DFT results

Ta4N5(100) (I4/m)/MoO3(100) (Pnma) interface / r2SCAN+rVV10 / smallest cross-interface atomic separation: 1.80 Å / dipole potential step across the interface: -3.08 eV
CoPt(101) (P4/mmm)/MgB4(001) (Pnma) interface / r2SCAN+rVV10 / smallest cross-interface atomic separation: 2.13 Å / dipole potential step across the interface: 0.58 eV